{"compound": "ordered FeAs0.5P1.5", "space_group": "No. 6", "method": "r²SCAN", "remark": "signs depend on the cell's orientation", "electrons' part of the Pockels coefficient (r11) [pm/V]": -1.00, "electrons' part of the Pockels coefficient (r21) [pm/V]": -0.19, "electrons' part of the Pockels coefficient (r31) [pm/V]": -0.23, "electrons' part of the Pockels coefficient (r13) [pm/V]": -0.30, "electrons' part of the Pockels coefficient (r33) [pm/V]": -0.09, "electrons' part of the Pockels coefficient (r62) [pm/V]": -0.18}
{"compound": "ordered W0.5Mo0.5Te2", "space_group": "No. 35", "method": "r2SCAN and r2SCAN+rVV10", "remark": "signs depend on the cell's orientation", "electrons' part of the Pockels coefficient (r23) [pm/V]": 0.48, "electrons' part of the Pockels coefficient (r33) [pm/V]": 0.10, "electrons' part of the Pockels coefficient (r42) [pm/V]": 0.20, "electrons' part of the Pockels coefficient (r13) [pm/V]": -0.08, "electrons' part of the Pockels coefficient (r51) [pm/V]": -0.08}
{"compound": "Cu2MoSe4 (copper molybdenum selenide)", "space_group": "No. 121", "method": "r2SCAN and r2SCAN+rVV10", "remark": "signs depend on the cell's orientation", "electrons' part of the Pockels coefficient (r41) [pm/V]": -4.79, "electrons' part of the Pockels coefficient (r63) [pm/V]": -3.60}
{"compound": "half-Heusler ErNiSb", "method": "r²SCAN", "remark": "signs depend on the cell's orientation", "electrons' part of the Pockels coefficient (r41) [pm/V]": 2.94}
{"compound": "AuSiP", "space_group": "R3m", "method": "r²SCAN", "remark": "signs depend on the cell's orientation", "electrons' part of the Pockels coefficient (r33) [pm/V]": 1.15, "electrons' part of the Pockels coefficient (r22) [pm/V]": -0.03, "electrons' part of the Pockels coefficient (r13) [pm/V]": 0.04, "electrons' part of the Pockels coefficient (r51) [pm/V]": 0.04}
{"compound": "Ag2BeSnSe4", "space_group": "I-4", "method": "r2SCAN and r2SCAN+rVV10", "remark": "signs depend on the cell's orientation", "electrons' part of the Pockels coefficient (r41) [pm/V]": -4.13, "electrons' part of the Pockels coefficient (r63) [pm/V]": -4.14, "electrons' part of the Pockels coefficient (r13) [pm/V]": -4.18, "electrons' part of the Pockels coefficient (r51) [pm/V]": -4.18}
{"compound": "P5Sb", "space_group": "No. 8", "method": "r2SCAN and r2SCAN+rVV10", "remark": "signs depend on the cell's orientation", "electrons' part of the Pockels coefficient (r33) [pm/V]": 19.4, "electrons' part of the Pockels coefficient (r31) [pm/V]": -4.64, "electrons' part of the Pockels coefficient (r11) [pm/V]": -3.01, "electrons' part of the Pockels coefficient (r53) [pm/V]": -2.14, "electrons' part of the Pockels coefficient (r51) [pm/V]": 1.33, "electrons' part of the Pockels coefficient (r13) [pm/V]": 1.15}
{"compound": "Sr2Zn2O2TeSe", "space_group": "P3m1", "method": "r²SCAN", "remark": "signs depend on the cell's orientation", "electrons' part of the Pockels coefficient (r33) [pm/V]": -1.24, "electrons' part of the Pockels coefficient (r51) [pm/V]": -0.34, "electrons' part of the Pockels coefficient (r13) [pm/V]": -0.27, "electrons' part of the Pockels coefficient (r22) [pm/V]": -0.18}
{"compound": "In2SeTe3Zn", "space_group": "No. 1", "method": "r2SCAN and r2SCAN+rVV10", "remark": "signs depend on the cell's orientation", "electrons' part of the Pockels coefficient (r63) [pm/V]": 4.61, "electrons' part of the Pockels coefficient (r52) [pm/V]": 4.68, "electrons' part of the Pockels coefficient (r41) [pm/V]": 4.67, "electrons' part of the Pockels coefficient (r13) [pm/V]": -0.50, "electrons' part of the Pockels coefficient (r53) [pm/V]": -0.37, "electrons' part of the Pockels coefficient (r51) [pm/V]": -0.63}
{"compound": "TaRhSn intermetallic", "space_group": "No. 216", "method": "r²SCAN", "remark": "signs depend on the cell's orientation", "electrons' part of the Pockels coefficient (r41) [pm/V]": -0.97}
{"compound": "Na3VO3S", "space_group": "R3c", "method": "r²SCAN", "remark": "signs depend on the cell's orientation", "electrons' part of the Pockels coefficient (r13) [pm/V]": 1.83, "electrons' part of the Pockels coefficient (r51) [pm/V]": 1.56, "electrons' part of the Pockels coefficient (r33) [pm/V]": -1.85, "electrons' part of the Pockels coefficient (r22) [pm/V]": 0.35}
{"compound": "anhydrous calcium tartrate (CaH4C4O6)", "space_group": "No. 20", "method": "r²SCAN", "remark": "signs depend on the cell's orientation", "electrons' part of the Pockels coefficient (r41) [pm/V]": 0.40, "electrons' part of the Pockels coefficient (r63) [pm/V]": 0.33, "electrons' part of the Pockels coefficient (r52) [pm/V]": 0.39}
{"compound": "trigermanium tetranitride (Ge3N4)", "space_group": "No. 220", "method": "r²SCAN", "remark": "signs depend on the cell's orientation", "electrons' part of the Pockels coefficient (r41) [pm/V]": -1.01}
{"compound": "Sr3As4 (strontium arsenide)", "space_group": "No. 43", "method": "r2SCAN and r2SCAN+rVV10", "remark": "signs depend on the cell's orientation", "electrons' part of the Pockels coefficient (r33) [pm/V]": -1.34, "electrons' part of the Pockels coefficient (r42) [pm/V]": -1.05, "electrons' part of the Pockels coefficient (r51) [pm/V]": -1.39, "electrons' part of the Pockels coefficient (r23) [pm/V]": -0.98, "electrons' part of the Pockels coefficient (r13) [pm/V]": -1.00}
{"compound": "Sr4SnS5", "space_group": "I4", "method": "r2SCAN and r2SCAN+rVV10", "remark": "signs depend on the cell's orientation", "electrons' part of the Pockels coefficient (r33) [pm/V]": -1.46, "electrons' part of the Pockels coefficient (r51) [pm/V]": -0.51, "electrons' part of the Pockels coefficient (r13) [pm/V]": -0.54, "electrons' part of the Pockels coefficient (r41) [pm/V]": 0.00}
{"compound": "BF6InSr", "space_group": "No. 1", "method": "r2SCAN and r2SCAN+rVV10", "remark": "signs depend on the cell's orientation", "electrons' part of the Pockels coefficient (r11) [pm/V]": -1.34, "electrons' part of the Pockels coefficient (r12) [pm/V]": 1.07, "electrons' part of the Pockels coefficient (r61) [pm/V]": 1.08, "electrons' part of the Pockels coefficient (r23) [pm/V]": -0.29, "electrons' part of the Pockels coefficient (r31) [pm/V]": -0.35, "electrons' part of the Pockels coefficient (r13) [pm/V]": 0.26}